formula, space group, case, functional, remark, surface energy γ [J m-2]
Ca2Pd6Sb, C2/m, "(110) surface, 9.7 Å film", DFT (LDA), doubtful: it includes the strain energy of another functional's geometry, 1.54
tetragonal Zr₂Pt₂AlBi(110) surface, I-42d, slab thickness = 11.2 Å, HISS+SOC, doubtful: it includes the strain energy of another functional's geometry, 1.84